| Compound | Space group | Case | Method | Remark | Result | measured |
|---|---|---|---|---|---|---|
| VTi2Si2C5 | P3m1 | - | AM05 | - | N(E) within ~0.2 eV of E_F 0.529 states/eV per atom; largest atomic spin magnetic moment 0.010 μB | - |
| tetragonal W5Mo4 | I4/mmm | +4.5% [110] uniaxial strain | PET-OMAD-S (machine-learned potential) | - | strain energy E_s 26.15 meV/atom; σ_uniaxial (tensile > 0) 12.07 GPa | - |
| Ba4Sn2SO7 | C2/m | - | GGA-PBEsol | - | Hill shear modulus 38.93 GPa; Young's modulus (Voigt–Reuss–Hill average) 101.3 GPa; Hill-averaged Poisson ratio 0.301; longitudinal sound velocity v_l (polycrystalline) 4.728 km s⁻¹; transverse sound velocity v_t of the polycrystalline aggregate 2.521 km s⁻¹ | - |
| tetragonal CsKCu2C4 | P4/mmm | - | HSE | - | theoretical band gap 2.9 eV | - |
| Ba5Bi2OTe | P4/mmm | - | vdW-DF3-opt1 | - | V/N 38 Å³/atom | - |
| tetragonal AuIn8 | I4/mmm | - | AM05 | doubtful: it includes the strain energy of another functional's geometry | formation energy 0.0 eV atom⁻¹ | - |
| orthorhombic Cs2AuAs | Cmcm | - | PBEsol+D3(BJ) | - | theoretical direct band gap 0.927 eV | - |
| rhombohedral AgCO3 | R-3c | (0001)-plane biaxial strain: +2% | r²SCAN | - | a-axis length 5.063 Å; unit-cell edge length c 15.53 Å; density 4.851 g cm⁻³; mean distance to the closest neighbouring atom 1.494 Å; min. Ag–1NN distance 2.314 Å; maximum first-shell bond length around silver 2.314 Å | - |
| HfO2 | Pbcn | -1.5% uniaxial strain along [001] | G0W0+BSE | - | index of refraction n at a wavelength of 589 nm accounting for electron-hole attraction 2.143 | unstrained HfO2 (phase not stated): refractive index 1.95 (infrared) |
| tetragonal CaAg6Pb2 | P4/mmm | - | MACE-MPA-0 (machine-learned potential) | - | formation energy 0.0 eV atom⁻¹ | - |
| tetragonal CdHg4Se5 | I-4 | - | vdW-DF2 | - | B_0 34 GPa | - |
| NbAsO5 | P4/nmm | - | rSCAN | doubtful | reciprocal of the direction-averaged inverse hole effective mass 2.289 m₀ | - |
| Mn4IrRhSi2 | P-4m2 | - | GGA-PBEsol | - | N(E) within ~0.2 eV of E_F 0.683 states/eV per atom; spin polarisation near the Fermi level 97.90 %; largest atomic spin magnetic moment 2.875 μB | - |
| monoclinic Mo2As3 | C2/m | (001)-plane biaxial strain: +0.8% | r²SCAN | - | maximum first-shell bond length around molybdenum 3.300 Å; ε_⊥ (normal to the (001) plane) -0.381 % | - |
| hexagonal Zr6NiGe2 | P-62m | - | SevenNet-l3i5 (machine-learned potential) | - | V/N 20 Å³/atom | - |
| monoclinic CaNaAuGeS4 | C2 | - | GLLB-SC | - | theoretical band gap 3.5 eV | - |